First-principles data

With r²SCAN, we obtain for an O atom (bonded to 3 Ga; 3.61 Å from the defect) at interstitial H (charge -1; as a hydroxyl; nearest metals Ga at 2.4 Å, Zn at 2.5 Å, Zn at 2.6 Å, Zn at 2.6 Å and Ga at 2.7 Å) in amorphous Ga-Zn oxide (Ga:Zn = 2:1) (remark: not checked against measurements; a learned potential made the glass; metals trap two of the electrons; includes a lasting rearrangement of the glass; without the cell's charged background, about 0.2 eV higher per unit of positive charge; with the core hole its sign may differ) an O 1s binding energy shift in the initial-state approximation, relative to the O mean in the pristine film of 0.63 eV and an initial-state O 1s core-level shift (CLS) from the same atom's binding energy in the pristine structure of 0.24 eV.
With r²SCAN, we obtain for an O atom (bonded to 2 In and 2 Ga; 3.00 Å from the defect) at interstitial H (charge -1; as H on metal; nearest metals In at 1.7 Å, In at 3.0 Å, Ga at 3.1 Å, Ga at 3.3 Å and Ga at 3.6 Å) in amorphous multicomponent oxide with In, Ga and Zn cations in a mole ratio of 2:3:1 (remark: not checked against measurements; a learned potential made the glass; usually not the lowest form at this charge; without the cell's charged background, about 0.2 eV higher per unit of positive charge; with the core hole its sign may differ) an O 1s binding energy shift in the initial-state approximation, relative to the O mean in the pristine film of 0.20 eV and an initial-state O 1s core-level shift (CLS) from the same atom's binding energy in the pristine structure of -0.25 eV.